DFT results

YCuSeS (P3m1) by r2SCAN => static k value 14.5
trigonal SrAg2TeSe (P3m1, trigonal) by r2SCAN and r2SCAN+rVV10 => static k value 13.6
triclinic V4O7F5 (P1, triclinic) by r2SCAN+U and HSE06 => static k value 17.8
BaAg(CO3)2 (C2/c) by r2SCAN and HSE06 => static k value 12.4